Simulation summary

With transition-state theory on r²SCAN+rVV10 (no better than guessing on published processes), we obtain for the initial uptake of MoO2Cl2 after the inhibitor 3-hexyne (100 Pa; a layer with a one-molecule gap in each cell wherever it stays) on bare Cu(111) versus amorphous HfO2 with 6.7 OH per nm² (precursor at 10 Pa) (remark: this method missed its lab check on sticking probabilities; first steps on ideal surfaces, not a film's selectivity; one patch of a glass that a learned potential made; the limits are for a further step that takes 1 s or no time; this approach missed its lab check on selectivity; uptake on Cu(111) is rough) a lower bound on the base-10 logarithm of the uptake rate on Cu(111) relative to HfO2 at 400 °C of -1.4, a lower bound on the base-10 logarithm of the uptake rate on Cu(111) relative to HfO2 at 550 °C of -4.1, an upper end of the range of log10(rate on Cu(111) / rate on HfO2) for uptake at 400 °C of 0.0 and an upper end of the range of log10(rate on Cu(111) / rate on HfO2) for uptake at 550 °C of 0.0.